Calculated properties

Q: What does LDA give for TiSn3S6Se2 in R-3m, no. 166 (remark: doubtful: it includes the strain energy of another functional's geometry)?
A: The E_form is -0.7 eV per atom.

Q: What does r2SCAN give for RePd5 in Cmmm (-1.2% biaxial strain in the (001) plane)?
A: The cell length a is 3.851 Å, the cell length b is 11.53 Å, the length of lattice vector c is 3.943 Å, the ρ_calc is 13.63 g/cm³, the nearest-neighbor distance averaged over all atoms is 2.675 Å and the shortest bond length from Pd to its first coordination sphere is 2.658 Å.

Task: estimate the rVV10 result for TiCrN in P4/nmm, no. 129.
Answer: E_form -1.1 eV per atom

Q: What does r2SCAN give for Zr2TiPd2Ni2As4 in Pm (+1.5% biaxial strain in the (001) plane)?
A: The maximum distance from Ni to its first-shell neighbors is 2.861 Å and the strain component in the direction normal to (001) is -1.160 %.

Q: What does GFN1-xTB (tight binding) give for silicon (Si) in C2/m, no. 12 (remark: doubtful)?
A: The CBM effective mass is 0.40 m_0.
In experiments on Si (phase not stated), the electron mass is 0.19 m_e (lowest value of the anisotropic mass).

Q: What does HSE06+D3 give for nitrogen (N) in C222_1, no. 20?
A: The threshold energy for strong absorption (10 per micrometer) is 10.67 eV, the reflectivity at 589 nm is 2.144 %, the refractive index at a wavelength of 589 nm is 1.343, the absorption index k at 589 nm is 0.000, the refractive index at a wavelength of 193 nm is 1.418 and the absorption index k at 193 nm is 0.000.
As measured, N2 (solid) has a refractive index of 1.22 (at 488 nm, 60 K).

Task: estimate the r2SCAN result for Cd5S3SeTe in R3m, no. 160 (at 8 GPa).
Answer: cell length a 3.852 Å, length of lattice vector c 47.74 Å, ρ_calc 7.024 g/cm³, nearest-neighbor distance averaged over all atoms 2.707 Å, shortest bond length from Cd to its first coordination sphere 2.665 Å and maximum distance from Cd to its first-shell neighbors 2.908 Å

Q: What does PET-OMat-S (machine-learned potential) give for TaTiMoPd in P4mm, no. 99 (remark: without LO-TO splitting)?
A: The highest-frequency Γ mode without LO–TO splitting is 280 cm-1.